Calculated properties

HSE gives Zn on Si's site in diamond cubic Si in Fd-3m (charge -1, spin 1/2, about Cs symmetry, nucleus: Si with 4 Si at 2.36 to 2.37 Å, 3.81 Å from the atom with the most spin, mean of 2 alike) (remark: the isotropic part lacks core polarization) a ²⁹Si A-tensor principal component of least magnitude of -11.3 MHz, a ²⁹Si principal hyperfine coupling constant (intermediate in magnitude) of -11.9 MHz and a ²⁹Si principal hyperfine coupling constant of largest magnitude of -26.3 MHz.